DFT results

1. Mg4 S1 Se1 Te2 in P3m1, #156: r2SCAN lowest zone-center optical phonon frequency (negative if imaginary) 32.90 1/cm
2. Al3 Ca2 Rh1 in R-3m, #166: MACE-MPA-0 (machine-learned potential) lowest zone-center optical phonon frequency (negative if imaginary) 105.3 1/cm
3. C1 Hf1 Si1 Sn1 in P3m1, #156, lattice fixed to that of GeSiCSn: HSE06 lowest zone-center optical phonon frequency (negative if imaginary) 95.70 1/cm
4. Co1 Ni5 in Cmmm, #65: r2SCAN lowest zone-center optical phonon frequency (negative if imaginary) 189.0 1/cm